Formula; Space group; Theory; Result
Zn5Au4Ta; P4/mmm, tetragonal; r2SCAN; "electrons per atom (filled shells, Ta 5d) 4.5; band centre from the Fermi level (filled shells, Ta 5d) -2.12 eV; electrons per atom (filled shells, Au 5d) 9.8; band centre from the Fermi level (filled shells, Au 5d) -5.16 eV; electrons per atom (filled shells, Zn 3d) 10; band centre from the Fermi level (filled shells, Zn 3d) -7.80 eV"
ZrCo4Cu3O12; Immm, orthorhombic; r2SCAN+U; "electrons per atom (filled shells, O 2p) 5.0; band centre from the Fermi level (filled shells, O 2p) -4.27 eV"
CuLaSi2; Cmcm, orthorhombic; r2SCAN; "electrons per atom (filled shells, La 5d) 2.3; band centre from the Fermi level (filled shells, La 5d) -2.91 eV; electrons per atom (filled shells, La 4f) 0.2; band centre from the Fermi level (filled shells, La 4f) -2.04 eV; electrons per atom (filled shells, Cu 3d) 9.6; band centre from the Fermi level (filled shells, Cu 3d) -4.04 eV"
ScHfTaO6; P42nm; r2SCAN; "electrons per atom (filled shells, O 2p) 4.9; band centre from the valence band top (filled shells, O 2p) -2.48 eV"
MnAgRbSe2; Cmme, orthorhombic; r2SCAN+rVV10; "electrons per atom (filled shells, Se 4p) 5.0; band centre from the valence band top (filled shells, Se 4p) -2.33 eV"
PtBaGeSi2; I4mm, tetragonal; r2SCAN; "electrons per atom (filled shells, Ba 5p) 5.9; band centre from the Fermi level (filled shells, Ba 5p) -13.24 eV; electrons per atom (filled shells, Pt 5d) 9.0; band centre from the Fermi level (filled shells, Pt 5d) -4.14 eV; electrons per atom (filled shells, Ge 4s) 1.5; band centre from the Fermi level (filled shells, Ge 4s) -8.45 eV"
C24H36F3NO2; P1, triclinic; r2SCAN+rVV10; "electrons per atom (filled shells, C 2p) 2.9; band centre from the valence band top (filled shells, C 2p) -4.76 eV; electrons per atom (filled shells, H 1s) 0.7; band centre from the valence band top (filled shells, H 1s) -4.98 eV; electrons per atom (filled shells, O 2p) 4.6; band centre from the valence band top (filled shells, O 2p) -4.28 eV"
AlCuBa2; R3m, rhombohedral; r2SCAN+rVV10; "electrons per atom (filled shells, Ba 5p) 6.0; band centre from the Fermi level (filled shells, Ba 5p) -14.24 eV; electrons per atom (filled shells, Cu 3d) 9.8; band centre from the Fermi level (filled shells, Cu 3d) -3.03 eV; electrons per atom (filled shells, Al 3p) 3.1; band centre from the Fermi level (filled shells, Al 3p) -1.55 eV"
La2TiTaN5; Cmc21; r2SCAN; "electrons per atom (filled shells, Ta 5d) 2.7; band centre from the valence band top (filled shells, Ta 5d) -3.42 eV; electrons per atom (filled shells, N 2p) 4.0; band centre from the valence band top (filled shells, N 2p) -2.39 eV"
Li8Sb2Po; Immm, orthorhombic; r2SCAN; "electrons per atom (filled shells, Sb 5s) 1.6; band centre from the valence band top (filled shells, Sb 5s) -8.57 eV; electrons per atom (filled shells, Sb 5p) 4.9; band centre from the valence band top (filled shells, Sb 5p) -1.62 eV; electrons per atom (filled shells, Po 6p) 5.2; band centre from the valence band top (filled shells, Po 6p) -2.74 eV"
SnIn2S4; Pnma, orthorhombic; r2SCAN; "electrons per atom (filled shells, In 5s) 0.9; band centre from the valence band top (filled shells, In 5s) -6.66 eV; electrons per atom (filled shells, In 5p) 1.5; electrons per atom (filled shells, Sn 5s) 1.8; band centre from the valence band top (filled shells, Sn 5s) -5.33 eV; electrons per atom (filled shells, Sn 5p) 1.6"
Sr3LaMn4O12; P-42m; r2SCAN+U; "electrons per atom (filled shells, O 2p) 5.1; band centre from the Fermi level (filled shells, O 2p) -3.12 eV"
Zr6InSb2; P-62m; r2SCAN; "electrons per atom (filled shells, Sb 5s) 1.5; band centre from the Fermi level (filled shells, Sb 5s) -10.22 eV; electrons per atom (filled shells, Sb 5p) 3.6; band centre from the Fermi level (filled shells, Sb 5p) -3.60 eV"
GaPt5Sc6; P2/m, monoclinic; r2SCAN; "electrons per atom (filled shells, Ga 4p) 2.7; band centre from the Fermi level (filled shells, Ga 4p) -2.76 eV"
SnRhYb; P-62m, hexagonal; r2SCAN; "electrons per atom (filled shells, Yb 5d) 1.9; band centre from the Fermi level (filled shells, Yb 5d) -3.16 eV; electrons per atom (filled shells, Yb 4f) 13.7; band centre from the Fermi level (filled shells, Yb 4f) -0.33 eV; electrons per atom (filled shells, Rh 4d) 8.5; band centre from the Fermi level (filled shells, Rh 4d) -2.25 eV"
Pd2SrF6; C2/m, monoclinic; r2SCAN+rVV10; "electrons per atom (filled shells, Pd 4d) 8.4; band centre from the valence band top (filled shells, Pd 4d) -1.35 eV; electrons per atom (filled shells, F 2p) 5.6; band centre from the valence band top (filled shells, F 2p) -4.21 eV"
AgCoS2; R3m; r2SCAN; "electrons per atom (filled shells, Ag 4d) 9.8; band centre from the valence band top (filled shells, Ag 4d) -3.86 eV; electrons per atom (filled shells, Co 3d) 7.6; band centre from the valence band top (filled shells, Co 3d) -1.69 eV; electrons per atom (filled shells, S 3p) 4.6; band centre from the valence band top (filled shells, S 3p) -3.76 eV"
FeSi; Pm-3m; r2SCAN; "electrons per atom (filled shells, Fe 3d) 7.2; band centre from the Fermi level (filled shells, Fe 3d) -2.89 eV; electrons per atom (filled shells, Si 3p) 2.8; band centre from the Fermi level (filled shells, Si 3p) -6.42 eV"
Ca3N2; R-3c, rhombohedral; r2SCAN; "electrons per atom (filled shells, N 2p) 4.9; band centre from the valence band top (filled shells, N 2p) -0.76 eV"
BaNi3C4O12; R32, rhombohedral; r2SCAN+U; "electrons per atom (filled shells, Ba 5p) 5.9; band centre from the valence band top (filled shells, Ba 5p) -10.44 eV; electrons per atom (filled shells, Ni 3d) 8.2; band centre from the valence band top (filled shells, Ni 3d) -2.79 eV; electrons per atom (filled shells, C 2p) 1.4; band centre from the valence band top (filled shells, C 2p) -6.51 eV"
Ir4Ta3LiSb4; I-42m, tetragonal; r2SCAN; "electrons per atom (filled shells, Ta 5d) 3.9; band centre from the valence band top (filled shells, Ta 5d) -2.60 eV; electrons per atom (filled shells, Ir 5d) 8.1; band centre from the valence band top (filled shells, Ir 5d) -3.18 eV; electrons per atom (filled shells, Sb 5s) 1.5; band centre from the valence band top (filled shells, Sb 5s) -10.14 eV"
Pd8In2As; Immm; r2SCAN; "electrons per atom (filled shells, Pd 4d) 9.3; band centre from the Fermi level (filled shells, Pd 4d) -2.79 eV; electrons per atom (filled shells, In 5s) 1.1; band centre from the Fermi level (filled shells, In 5s) -6.26 eV; electrons per atom (filled shells, In 5p) 2.0; band centre from the Fermi level (filled shells, In 5p) -3.53 eV"
AlY2CaN; P4/mmm, tetragonal; r2SCAN; "electrons per atom (filled shells, Y 4d) 1.8; band centre from the Fermi level (filled shells, Y 4d) -1.94 eV; electrons per atom (filled shells, Al 3p) 2.9; band centre from the Fermi level (filled shells, Al 3p) -1.03 eV; electrons per atom (filled shells, N 2p) 4.4; band centre from the Fermi level (filled shells, N 2p) -3.14 eV"
WHo2Ba3O9; P-3m1, trigonal; r2SCAN; "electrons per atom (filled shells, O 2p) 5.0; band centre from the valence band top (filled shells, O 2p) -1.86 eV"